Simulation summary

r²SCAN ΔSCF on r²SCAN+rVV10 geometries gives a C atom (bonded to 3 H and C; one of 4 alike) of intact adsorbed SiH2(NEt2)2 on bare Cu(111) (coverage 0.67 per nm²) (remark: not checked against measurements) an initial-state part of the C 1s shift (relative to C bonded to 3 H and C in gaseous SiH2(NEt2)2, after adding the adsorbate-free surface's work function) of 1.21 eV. r²SCAN ΔSCF on r²SCAN+rVV10 geometries gives a C atom (in a molecule with no bond to the surface; bonded to 3 H and Si; one of 6 alike) of intact adsorbed SiMe3(NHSiMe3) on clean Ir(111) (surface concentration Γ = 0.98 nm⁻²) (remark: not checked against measurements; at best metastable, as a reacted form is lower) an initial-state part of the C 1s shift (relative to C bonded to 3 H and Si in gaseous SiMe3(NHSiMe3), after adding the adsorbate-free surface's work function) of 0.77 eV. r²SCAN ΔSCF on r²SCAN+rVV10 geometries predicts that a C atom (bonded to O and 2 C; one of 2 alike) of intact adsorbed acetylacetone (enol) on bare In0.5Ga0.5As(110) (coverage 0.69 per nm²) (remark: not checked against measurements; the alloy is an ordered stand-in) has an initial-state part of the C 1s shift (relative to C bonded to O and 2 C in gaseous Hacac, C-O 1.25 Å, C-C 1.43 to 1.50 Å) of 1.65 eV. r²SCAN ΔSCF on r²SCAN+rVV10 geometries predicts that a C atom (in C4H11N2Sb; bonded to 2 H and N) of the adsorbed product of the step O-Sb(NMe2)2* + H → O-Sb(NMe2)(NMeCH2)* + H2 (earlier: Sb(NMe2)3 binds at O-H and loses NMe2 as HNMe2) on α-cristobalite SiO2(101) with 4.9 single silanols per nm² (coverage 0.61 per nm²) (remark: not checked against measurements; the product may have lower forms; about the mean of a spin-split line) has an initial-state part of the C 1s shift (relative to C bonded to 3 H and N in gaseous Sb(NMe2)3) of 0.68 eV. r²SCAN ΔSCF on r²SCAN+rVV10 geometries gives a C atom (in CHO2; bonded to H and 2 O) of reacted HCOOH (split into CHO2 (on Y) and H (on O)) on fluorinated bixbyite Y2O3(111), with 3.1 bridging F per nm² (coverage 0.52 per nm²) (remark: not checked against measurements; other products may be lower) an initial-state contribution to the C 1s core-level shift relative to C bonded to H and 2 O in gaseous HCOOH of -0.21 eV. r²SCAN ΔSCF on r²SCAN+rVV10 geometries gives a C atom (bonded to O and 2 C) of intact adsorbed acetylacetone (enol) on adsorbate-free β-Ga$_2$O$_3$(010) (surface concentration Γ = 0.73 nm⁻²) (remark: not checked against measurements; the surface is metastable, as it has a lower form; at best metastable, as a reacted form is lower; a bond of the surface opens) an initial-state part of the C 1s shift (relative to C bonded to O and 2 C in gaseous Hacac, 1.25, 1.43 and 1.50 Å from its heavy neighbours) of 1.67 eV.